Simulation summary

At the MACE-MPA-0 (machine-learned potential) level, HgIO6Y in P312 shows a volume of 14.2 Å³/atom.
At the AM05 level, AgCuSc2Se4 in I-42m shows a volume of 25.2 Å³/atom.